InPd$_2$Np$_2$ [P4/mbm], (1 0 0) face, film thickness 7.5 Å
functional: MGGAC
remark: not the ground state
vacuum work function: 3.18 eV

wurtzite MgTe [P63mc], Mo substituting for Mg, 1 in 24
functional: PBEsol
remark: doubtful
calculated widest DOS gap near the Fermi level E$_F$: 0.690 eV
expt.: undoped MgTe (β, wurtzite, P63mc): band gap = 3.49 eV (direct)

Mn$_2$YbGe$_2$ [I4/mmm], (1 0 0) face, film thickness 7.8 Å
functional: r2SCAN
remark: 4f moments left out
net spin moment: 1.24 Bohr magnetons per atom

wolframite-type NbInO$_4$, gadolinium atom occupying a niobium lattice site, 1 out of 4
functional: PBEsol
a-axis lattice constant: 4.909 angstrom
lattice parameter b: 5.866 angstrom
lattice parameter c: 5.234 angstrom
average nearest-neighbor distance at the 6-coordinate dopant site: 2.226 angstrom
relative variation of the volume per atom: 4.287 %

Ga$_2$Ag$_3$, thin film exposing the (0001) face, approx. thickness 11 Å, In instead of the outermost Ga
functional: PBEsol
remark: doubtful
electronic DOS in a window of about ±0.2 eV centered on the Fermi energy: 0.259 states/eV per atom

BaAl2Sn2 [I4/mmm], neutral Ba vacancy, 25-atom cell, from the pure elements
functional: PBEsol
defect formation enthalpy ΔH$_f$: 2.80 eV

TaCa$_6$O$_8$ [I4/mmm], phosphorus atom occupying an oxygen lattice site (6-fold site), 1 out of 16
functional: PBEsol
electronic DOS in a window of about ±0.4 eV centered on the Fermi energy: 0.235 states/eV per atom

AgZn4 [C2/m], (001) surface, 11.6 Å film
functional: r2SCAN
surface formation energy: 0.93 J m-2

Y$_3$LaTe$_4$ [Cmmm], neutral yttrium-site vacancy (site 2 of 2), 32-atom host supercell
functional: PBEsol
electronic DOS in a window of about ±0.4 eV centered on the Fermi energy: 0.547 states/eV per atom

YTaO4 [Pmn21], (110) surface, 9.7 Å film
functional: HSE06
remark: doubtful: the cells may differ in a second way, such as a distortion that only some of them made, so their differences needn't come from the stated change
surface formation energy: 0.57 J m-2

SnAg$_2$ [I4/mmm], (1 0 0) face, film thickness 7.3 Å
functional: PBEsol
vacuum work function: 4.34 eV

SbH$_4$I [P4/nmm]
functional: PET-OMAD-S+D3(BJ) (machine-learned potential)
Hill shear modulus: 9.66 GPa
modulus of elasticity (Hill average): 25.03 GPa
elastic constant C$_{11}$: 33.24 GPa
elastic constant C$_{12}$: 8.64 GPa
elastic constant C$_{13}$: 16.64 GPa
elastic constant C$_{33}$: 35.40 GPa

Be$_2$CaN$_2$ [I4/mcm], arsenic atom occupying a nitrogen lattice site, 1 out of 16
functional: TASK
calculated widest DOS gap near the Fermi level E$_F$: 2.983 eV
calculated highest occupied to lowest unoccupied eigenvalue gap: 2.983 eV

HgTeCl, two-dimensional (2D) nanosheet
functional: r2SCAN
calculated widest DOS gap near the Fermi level E$_F$: 1.609 eV
calculated highest occupied to lowest unoccupied eigenvalue gap: 1.609 eV

Ca2Ir2GaAl [C2/c], Ru substituting for Ir, 1 in 8
functional: r2SCAN
electronic DOS in a window of about ±0.4 eV centered on the Fermi energy: 0.395 states/eV per atom

AgBiSF2 [Cmcm], (100) surface, 7.6 Å film
functional: r2SCAN+D3(BJ)
remark: doubtful: the cells may differ in a second way, such as a distortion that only some of them made, so their differences needn't come from the stated change
surface formation energy: 0.38 J m-2

RuLaBa$_2$O$_6$ [P-1], rubidium atom occupying a barium lattice site, 1 out of 6
functional: PBEsol+DMFT
remark: not the ground state
maximum long-time d-shell magnetic moment in the paramagnetic phase: 2.213 μ_B
largest instantaneous d-shell magnetic moment: 2.580 μ_B

AuYSi [P-6m2], (11-20) face, film thickness 4.3 Å
functional: r2SCAN
vacuum work function: 3.90 eV

Sn$_6$Mg$_5$Ca [C2/m], (0 1 0) face, film thickness 21.5 Å
functional: optPBE-vdW
remark: doubtful: it includes the strain energy of another functional's geometry
surface formation energy: 0.54 J m-2

Er2Zr2O7 [C2/m]
functional: PBEsol
net spin moment: 0.55 Bohr magnetons per atom

AlGa$_2$Pt$_2$ [P-3m1], silicon atom occupying a gallium lattice site, 1 out of 18
functional: r2SCAN-L
remark: doubtful: it includes the strain energy of another functional's geometry
substitutional energy: 0.61 eV

BiIn$_2$Se [C2/m]
functional: BEEF-vdW
atomic volume: 30.1 A^3/atom

VMo$_3$Se$_7$Te [Cm], two-dimensional (2D) nanosheet, 2-layer
functional: HSEsol
calculated electronic band gap: 0.00 eV

Bi$_4$SnSc$_5$ [I4/m], arsenic atom occupying a bismuth lattice site, 1 out of 12
functional: r2SCAN+SOC
remark: doubtful: it includes the strain energy of another functional's geometry
substitutional energy: -1.28 eV